formula; symmetry; case; theory; remark; result
tetragonal molybdenum boride (Mo3B2); P4/mbm; -; r2SCAN+D3(BJ)+SOC; -; volume 11.2 Å3/atom
trigonal VTiS3Se; P3m1; -; r2SCAN+D3(BJ); -; formation enthalpy -1.28 eV/atom
monoclinic ordered Sc0.75In0.25N; C2/m; -; GGA-PBEsol; without LO-TO splitting; highest optical phonon frequency at Γ 612 cm⁻¹
SrPt2As2; I4/mmm; -; GGA-PBEsol; -; volume 20.1 Å3/atom
cubic Sr3PBr3; Pm-3m; -; PET-OMAD-S+D3(BJ) (machine-learned potential); without LO-TO splitting; highest optical phonon frequency at Γ 203 cm⁻¹
monoclinic NaCd2AlSe3S; Cm; -; r2SCAN0; -; computed energy gap 3.48 eV
orthorhombic intermetallic V2Zn5Fe; C222; lattice fixed to that of V2AlZn5; r²SCAN; -; "average nearest-neighbor distance ⟨dNN⟩ 2.649 Å; Fe-site bond length averaged over the 12 nearest neighbours 2.739 Å"
rhombohedral ordered HfGa0.5Al1.5; R-3m; -; DFT-LDA; -; DOS near EF (about ±0.2 eV) 0.356 states/eV per atom
rhombohedral strontium platinum germanide (SrPtGe2); R-3m; -; GGA-PBEsol; -; "minimum optical phonon frequency ω_min at the Γ point (imaginary modes negative) 83.74 cm⁻¹; 300 K lattice-scattering resistivity in the basal plane 19.52 uOhm cm; phonon-limited resistivity along the c axis at 300 K 33.13 uOhm cm; electron-phonon coupling parameter 0.445; electron mean free path (EMFP) at 300 K 8.868 nm"
MnMo4; R-3m; -; DFT-LDA; not the ground state; "DOS near EF (about ±0.2 eV) 1.092 states/eV per atom; maximum local spin moment 0.001 μB"
monoclinic intermetallic HfMnAu4; C2/m; [010]–[100] shear strain: +3%; PBEsol+DMFT; -; "maximum long-time d-shell magnetic moment in the paramagnetic phase 3.933 μB; max. instantaneous d moment 4.015 μB"
KCd2InTeSe3; Cm; -; r²SCAN; doubtful: the cell and its end members may not have kept one structure; formation energy referenced to the I-42m phases of KCd2InSe4 and KCd2InTe4 -2.676 meV atom⁻¹
orthorhombic Ti3V3MoW2Co3; Imm2; -; SevenNet-0 (machine-learned potential); -; "polycrystalline transverse sound velocity 1.895 km/s; Debye temperature from elastic constants 266.3 K"
trigonal beryllium zinc telluride (BeZnTe2); P3m1; -; GGA-PBEsol; -; "minimum optical phonon frequency ω_min at the Γ point (imaginary modes negative) 51.04 cm⁻¹; relative permittivity εr (electronic contribution, averaged over directions) 8.155; static refractive index n(0) averaged over directions 2.856"
In3Al3P5Sb; Cm; -; HISS; -; volume 24.0 Å3/atom
orthorhombic titanium vanadium niobium nitride (TiVNb2N2); Imm2; -; r2SCAN+SOC; -; DOS near EF (about ±0.2 eV) 0.679 states/eV per atom